Simulation summary

Hf-doped layered hexagonal AlN with charge-compensating cation vacancies (Hf on 6.25%, vacancies on 2.08% of cation sites), layers held flat, εxx = εyy = 0% referred to the wurtzite phase's (0001) plane, one SQS realization, Al44Hf3N48 / r2SCAN+rVV10 (remark: the same calculation in HSE06 missed its lab check) / calculated band gap (counting any defect levels): 3.16 eV
La/K co-doped perovskite BaZrO3 (1 La_Ba + 1 K_Ba per 8 f.u.), energetically most favorable arrangement found, stress-free cell (P-4m2) / DFT (LDA) (remark: not checked against measurements) / calculated band gap: 3.39 eV
Ba-substituted perovskite SrTiO3 (4 Ba on Sr sites per 8 formula units), one quasi-random cell, (110) film at 0% biaxial strain, space group Cc / DD-PBE0 on r2SCAN+rVV10 geometries (remark: not checked against measurements; for one orientation of the dopants) / calculated band gap: 3.59 eV
polar Pca2₁ phase of HfO2 with 6.25 cat.% Sc and compensating vacancies on 1.56% of O sites, biaxially strained (+2%) (111) film, single Hf30Sc2O63 SQS, coherent polarization reversal through the tetragonal structure / HSE06 on r2SCAN+rVV10 geometries / calculated band gap (at the transition state): 5.54 eV
AlN, layered hexagonal, buckling suppressed by constraint, cation-site dopants Mg (8.33%) and Zr (8.33%), εxx = εyy = -1% referred to the wurtzite phase's (0001) plane, one SQS realization, Al40Mg4Zr4N48 / HSE06 on r2SCAN+rVV10 geometries (remark: this method missed its lab check) / calculated band gap (counting any defect levels): 2.76 eV
bilayer of GaSe-type Ga2SSe (S-Ga-Ga-Se from the bottom) on HfS2 in AbC AbbA stacking, stacking listed bottom to top, anions in uppercase, layers strained to a common in-plane lattice constant / DFT (LDA) (remark: not checked against measurements) / calculated band gap: 0.76 eV
bilayer of HfSSe (S-Hf-Se from the bottom) on ZrS2 in AbC BaC stacking, stacking listed bottom to top, anions in uppercase, layers strained to a common in-plane lattice constant / HSE06 on r2SCAN+rVV10 geometries (remark: not checked against measurements) / calculated band gap: 1.23 eV
antipolar orthorhombic (Pbca) HfO2 with Gd on 12.5% of the cation sites and compensating vacancies on 3.12% of the O sites, clamped to the polar phase's (001) plane at 0% biaxial strain, in its own lowest orientation, one quasi-random Hf28Gd4O62 cell / HSE06 on r2SCAN+rVV10 geometries (remark: not checked against measurements; 4f levels left out) / calculated band gap (counting any defect levels): 5.42 eV
Ca-Nb co-doped m-ZrO2 (P21/c), 6.25 cat% Ca and 12.5 cat% Nb, stress-free, Zr26Nb4Ca2O64 SQS supercell, one configuration / HSE06 on r2SCAN+rVV10 geometries (remark: not checked against measurements) / calculated band gap (counting any defect levels): 4.60 eV
a (101) superlattice of rutile TiO2 and SnO2, 3 and 1 cation planes in turn, stress-free, space group Pc / HSE06 on r2SCAN+rVV10 geometries (remark: not checked against measurements; the rutile cell can't hold a distortion that may lower it) / calculated band gap: 3.60 eV
tetragonal (P42/nmc) ZrO2 with Sr on 3.12% of the cation sites, compensating vacancies on 1.56% of the O sites and uncompensated vacancies on 3.12% of the O sites, stress-free, one quasi-random Zr31SrO61 cell / r2SCAN+rVV10 (remark: not checked against measurements) / calculated band gap (counting any defect levels): 1.39 eV
cubic zinc-blende AlN with 25% of the cations substituted by Ca and 25% by Sn, stress-free, Al24Ca12Sn12N48 SQS supercell, one configuration / DFT (LDA) (remark: the same calculation in HSE06 missed its lab check) / calculated band gap (counting any defect levels): 0.59 eV
polar orthorhombic (Pca21) HfO2 with Ca on 3.12% of the cation sites, compensating vacancies on 1.56% of the O sites and uncompensated vacancies on 1.56% of the O sites, stress-free, one quasi-random Hf31CaO62 cell / hybrid DFT (HSE06) (remark: not checked against measurements) / calculated band gap (counting any defect levels): 2.57 eV
polar orthorhombic (Pca21) HfO2 with Sc on 12.5% of the cation sites and W on 6.25% of the cation sites, stress-free, one quasi-random Hf26Sc4W2O64 cell, uniform polarization reversal with oxygen crossing the cation planes, through Pbcm / HSE06 on r2SCAN+rVV10 geometries / calculated band gap (at the transition state): 3.58 eV
Sr/Mo co-substituted Pca2₁ HfO2 (Sr on 6.25% of cation sites, Mo on 6.25% of cation sites), stress-free, Hf28Sr2Mo2O64 SQS supercell, one configuration / hybrid DFT (HSE06) (remark: not checked against measurements) / calculated band gap (counting any defect levels): 3.47 eV
cubic zinc-blende AlN with 12.5% of the cations substituted by Be and 12.5% by Ti, stress-free, Al36Be6Ti6N48 SQS supercell, one configuration / HSE06 on r2SCAN+rVV10 geometries (remark: this method missed its lab check) / calculated band gap (counting any defect levels): 3.35 eV